| Formula | Case | Functional | Remark | ¹⁷O NMR quadrupolar coupling parameter C_Q [MHz] |
|---|---|---|---|---|
| am-InGaZnO₄ | O atom (bonded to 1 In and 2 Ga; 3.05 Å from the defect) at an O vacancy holding one H (charge -1; as H on metal; the missing O was bonded to 3 In and 1 Ga; nearest metals Ga at 2.0 Å, Ga at 2.2 Å, In at 2.3 Å, In at 2.3 Å and In at 2.9 Å) | LAK on r2SCAN geometries | such values missed their lab check; a learned potential made the glass; metals trap two of the electrons, and in HSE06 such forms are almost never as stable as charge +1; includes a lasting rearrangement of the glass | 3.31 |